Crystal; Symmetry; System; Theory; Remark; Result
Ta₂TiSi₂C₅; No. 156; -; r2SCAN meta-GGA; -; computed E_gap 0.00 eV
Cd₃Se₂Te; No. 5; -; PBEsol+SOC; doubtful: it includes the strain energy of another functional's geometry; E_form -0.41 eV per atom
Zr3N; P6322; -; TM; -; volume 18.1 Å³ per atom
ZrHfSi₄C₆; No. 8; -; LAK; doubtful: it includes the strain energy of another functional's geometry; E_form -0.14 eV per atom
NbLi₃O₄; No. 139; 6 GPa; GGA-PBEsol; without LO-TO splitting; highest optical phonon frequency at Γ 699 cm^-1
AlGaCuZn; No. 67; -; PET-OMat-S (machine-learned potential); doubtful: it relaxed to a cell whose proportions differ from the given one's by over 8%; "Hill-averaged shear modulus G_H 22.26 GPa; E_VRH 60.62 GPa; Poisson's ratio from the Hill-averaged bulk and shear moduli 0.361; polycrystalline P-wave velocity 4.060 km/s; shear sound speed (polycrystalline) 1.891 km/s; Debye characteristic temperature from elastic data 256.8 K"
BiAg₂In; No. 6; 8 GPa; AM05; -; "electronic DOS in a window of about ±0.2 eV centered on the Fermi energy 0.324 states/eV per atom; Fermi velocity averaged over the Fermi surface 8.815 10⁵ m/s"
Bi₂AgLa; No. 129; -; GGA-PBEsol; -; computed E_gap 0.00 eV
CdSrSbH; No. 156; -; GGA-PBEsol; -; volume 23.0 Å³ per atom
GaTlF6; R-3; -; r2SCAN meta-GGA; without LO-TO splitting; highest optical phonon frequency at Γ 595 cm^-1
LaKSi₂O₆; No. 225; -; LC-ωPBE; -; minimum optical phonon frequency ω_min at the Γ point (imaginary modes negative) 201.8 cm^-1
VIrCo; P63/mmc; +1.5% biaxial strain in the (0001) plane; SG4; -; volume 12.4 Å³ per atom
BiAlO3; P4mm; -; r2SCAN+D3(BJ)-ATM; -; "relative permittivity ε_r (electronic contribution, averaged over directions) 5.261; isotropically averaged refractive index n(λ → ∞) 2.294; optical birefringence (extraordinary minus ordinary) -0.309"
Mg₂CaP₂O₈; No. 147; -; MACE-MPA-0 (machine-learned potential); -; "Hill-averaged shear modulus G_H 31.06 GPa; E_VRH 82.36 GPa; C11 128.7 GPa; C12 54.07 GPa; C13 55.46 GPa; C33 121.5 GPa"
Sc3Rh2Zn; P4/mmm; -; MACE-MPA-0 (machine-learned potential); -; bulk modulus K 97 GPa
RbCsAsBr₅; No. 44; -; r2SCAN+D3(BJ); -; "relative permittivity ε_r (electronic contribution, averaged over directions) 3.328; isotropically averaged refractive index n(λ → ∞) 1.824"
NbYO₄; No. 13; -; SOGGA; -; minimum optical phonon frequency ω_min at the Γ point (imaginary modes negative) 145.2 cm^-1
RuRh3; I4/mmm; -; GGA-PBEsol; -; "C13 213.5 GPa; C33 500.4 GPa; C44 233.1 GPa; ħω_p (directional average) 8.711 eV; free-carrier plasma energy in the ab plane 8.930 eV; c-axis Drude plasma frequency 8.256 eV"
corundum-type V2O3; R-3c; -; OFR2; -; net magnetic moment μ 0.80 μB per atom
Ba3HfSn2O9; P-3m1; -; PET-MAD-S 1.6 (machine-learned potential); -; "C44 107.5 GPa; Poisson's ratio from the Hill-averaged bulk and shear moduli 0.229; polycrystalline P-wave velocity 6.262 km/s; shear sound speed (polycrystalline) 3.711 km/s; Debye characteristic temperature from elastic data 504.7 K"
NiAs-type ScTe; No. 194; uniaxial strain ε = +3% along [11-20]; r2SCAN meta-GGA; -; minimum optical phonon frequency ω_min at the Γ point (imaginary modes negative) 117.8 cm^-1
Co4N; Pm-3m; -3% biaxial strain in the (111) plane; AM05; -; net magnetic moment μ 1.20 μB per atom
Ge₂Sn₄SiC; No. 38; uniaxial strain ε = -1.6% along [100]; HSE06 hybrid DFT; -; volume 24.7 Å³ per atom
LiRbBr₂; No. 166; -; r2SCAN meta-GGA; -; "minimum optical phonon frequency ω_min at the Γ point (imaginary modes negative) 68.23 cm^-1; relative permittivity ε_r (electronic contribution, averaged over directions) 2.789; isotropically averaged refractive index n(λ → ∞) 1.670; optical birefringence (extraordinary minus ordinary) 0.019"